Simulation summary

| Compound | Symmetry | System | Functional | ⟨d_NN⟩ [Å] | Mean Pb-site bond distance (CN = 12) [Å] |
|---|---|---|---|---|---|
| Pb2FeNbO6 | P4/mmm | on the lattice of Ba2FeNbO6 | GGA-PBEsol | 2.135 | 2.866 |